Simulation summary

Q: What does DFT (r2SCAN) give for La2Pd2Sn (P4/mbm)?
A: The D_calc is 8.17 g/cm^3, the cohesion energy is 4.82 eV per atom and the total density of states (TDOS) at EF is 0.516 per eV per atom.

Q: What does r²SCAN+rVV10 give for Li₃NdOTeSe (P4/nmm) (remark: 4f moments left out)?
A: The net magnetization is 0.00 μ_B/atom.